Calculated properties

According to B2GP-PLYP-D3(BJ)//ωB97X-D3(BJ), gaseous BH(NMe3) (name: hydrido(trimethylamine)boron) (remark: a ground state's spin is unsure) has a singlet-to-triplet electronic energy change of 0.23 eV.
At the ωB97M-V//ωB97X-D3(BJ) level, gaseous Hf(OEt)⁺ (singlet, cation of: ethoxohafnium) shows a singlet-to-triplet electronic energy change of 0.65 eV.